{"compound": "Zr₂Se₃S", "system": "freestanding sheet, -3% biaxial strain in its plane", "method": "GGA-PBE", "theoretical band gap [eV]": 0.0}
{"compound": "SiTe₃S", "space_group": "Cm, No. 8", "method": "r²SCAN", "theoretical band gap [eV]": 0.0}
{"compound": "CdZnS2", "space_group": "P3m1", "system": "+2% biaxial strain in the (10-10) plane", "method": "vdW-DF-C09", "theoretical band gap [eV]": 1.1}
{"compound": "ScLuO₃", "space_group": "P3m1, No. 156", "system": "-3% uniaxial strain along [1-100]", "method": "MS2", "theoretical band gap [eV]": 4.0}
{"compound": "Mn3FeGe4", "space_group": "R3", "method": "GGA-PBEsol", "theoretical band gap [eV]": 0.0}
{"compound": "Zn2SSe", "space_group": "R3m", "method": "HSE06@PBE", "theoretical band gap [eV]": 2.6}
{"compound": "zinc metasilicate", "space_group": "C2/m, No. 12", "system": "+3% uniaxial strain along [010], other dimensions held", "method": "HSE06@PBE", "theoretical band gap [eV]": 4.3}
{"compound": "SrTiO3", "space_group": "R3m", "system": "on the lattice of BaTiO3", "method": "r²SCAN0", "theoretical band gap [eV]": 5.1, "experiment": "unstrained SrTiO3 (perovskite, Pm-3m): band gap = 3.25 eV (indirect)"}
{"compound": "tetragonal zirconium trialuminide", "system": "at 2.5 GPa", "method": "LDA", "theoretical band gap [eV]": 0.0, "experiment": "ZrAl3 (tetragonal, I4/mmm) at ambient pressure: band gap = 0 eV (a metal, no gap)"}
{"compound": "InGaAl₂O₆", "space_group": "R3, No. 146", "system": "+3% uniaxial strain along [11-20]", "method": "r²SCAN", "theoretical band gap [eV]": 3.6}
{"compound": "CsTlF₃", "space_group": "Fm-3m, No. 225", "method": "HSE", "theoretical band gap [eV]": 3.3}
{"compound": "Pt₃LiPd", "space_group": "P2/m, No. 10", "method": "GGA-PBEsol", "theoretical band gap [eV]": 0.0}